First-principles data

Ru2CoCu5 (space group P3m1) by PET-OMat-S (machine-learned potential) => C44 54.40 GPa, ν_VRH 0.320, longitudinal wave velocity of the polycrystalline aggregate 5.212 km s⁻¹, transverse acoustic velocity v_T in polycrystalline form 2.679 km s⁻¹, Debye temperature Θ_D from the average sound velocity 385.8 K